Simulation summary

Calculations on Zn2SnGeO6 (C2/m) (-2% uniaxial strain along [001]) with r2SCAN yield an electron effective mass m* of 0.25 mₑ. Calculations on a freestanding sheet of GeSb2SeTe3 (+1% uniaxial strain along a shortest lattice vector) with GLLB-SC yield an electron effective mass m* of 0.12 mₑ.